With HSE06 hybrid DFT, we obtain for zinc-blende SiSn (-0.75% biaxial strain in the (111) plane) (remark: doubtful) a me* of 0.26 m₀.
Calculations on monoclinic C8H32B6CrO2 (space group P21/c, No. 14) (at 6 GPa) with r²SCAN+rVV10 (remark: not the ground state; doubtful: the run may have ended in a false, metastable or unconverged electronic or spin state) yield a me* of 8.86 m₀.
Calculations on tetragonal Ti4CoAu (space group P4/mmm, No. 123) with GGA-PBEsol yield a formation enthalpy of -0.35 eV per atom.
Calculations on tetragonal NdZnIn3 (space group I4mm, No. 107) with PET-OMat-S (machine-learned potential) (remark: without LO-TO splitting) yield a highest Γ-point phonon frequency of 215 cm^-1.
Experimentally, SrZrO3 (Pnma) has a formation enthalpy of -1767.3 kJ/mol (298 K). With DFT-LDA, we obtain for SrZrO3 (space group R-3c) (remark: doubtful: it includes the strain energy of another functional's geometry) a formation enthalpy of -3.67 eV per atom.
Calculations on orthorhombic CsPbBr3 (-2% uniaxial strain along [001]) with r2SCAN meta-GGA yield a largest Pb–ligand distance in the first coordination shell of 3.220 Å and an average strain perpendicular to the loading direction of 0.647 %.
With r2SCAN meta-GGA, we obtain for VRuCoNi (space group Pmmm) (remark: doubtful) a mass per unit volume of 9.387 g/cm3, an average nearest-neighbor distance ⟨dNN⟩ of 2.542 Å, a lattice parameter a of 3.568 Å, a cell length b of 3.622 Å, a lattice constant c of 3.691 Å and an average of the 12 shortest interatomic distances from the Ni site of 2.565 Å.
With GGA-PBEsol, we obtain for tetragonal Lu3O4At (space group P4/mmm, No. 123) a bulk elastic modulus of 75 GPa.
Calculations on monoclinic Ni3Pd3Sn2 (space group P21/m, No. 11) with r2SCAN meta-GGA yield a lattice parameter a of 4.686 Å, a cell length b of 5.592 Å, a lattice constant c of 8.839 Å, a mass per unit volume of 10.51 g/cm3, an average nearest-neighbor distance ⟨dNN⟩ of 2.611 Å and an angle between the a and c axes of the conventional cell of 91.81 deg.
Calculations on InGa3BP5 (space group R3m) (-2.25% biaxial strain in the (11-20) plane) with HSE06 hybrid DFT (remark: doubtful: the cell may not be fully relaxed) yield a calculated direct band gap of 0.840 eV and a direction-averaged in-plane stress σip (positive for tension) of -5.219 GPa.
With r2SCAN meta-GGA, we obtain for triclinic Li2InScSSe3 (space group P1, No. 1) a mean atomic volume of 25.4 Å3/atom.
Calculations on monoclinic Ta2Se3 (space group P21/m, No. 11) (+1.5% uniaxial strain along [100]) with AM05 yield a D(E) averaged from about 0.2 eV below to about 0.2 eV above EF of 0.423 states/eV per atom.